First-principles data

compound  case  functional  remark  shortest bond from adsorbate C to surface Cu [angstrom]  shortest bond from adsorbate N to surface Cu [angstrom]  shortest bond from adsorbate H to surface Cu [angstrom]  shortest bond from adsorbate Si to surface O [angstrom]  largest adsorption-induced change in Si-N bond length [angstrom]  largest adsorption-induced change in Si-H bond length [angstrom]
SiH2(NEt2)2 adsorbed on bare Cu2O(111)  intact molecule, surface coverage 0.81 nm^-2  r²SCAN+rVV10  at best metastable, as a reacted form is lower in r2SCAN+rVV10  2.36  1.95  1.88  1.77  0.227  0.046